* ordered Si0.5Ge2.5C2 (Cm): PET-OMAD-S (machine-learned potential) (remark: doubtful: the cell and its end members may not have kept one structure) energy of mixing from Si3C2 and Ge3C2 in the Cm structure 53.34 meV/atom
* ordered Si2.5Ge0.5C2 (Cm): DFT (r2SCAN) (remark: doubtful: it includes the strain energy of another functional's geometry) energy of mixing from Si3C2 and Ge3C2 in the Cm structure 38.68 meV/atom